Computed values

According to WC, AgAl6Cu (space group P4/mmm, tetragonal) (+1.6% equibiaxial strain in (001)) has an electronic DOS in a window of about ±0.2 eV centered on the Fermi energy of 0.376 states/eV per atom.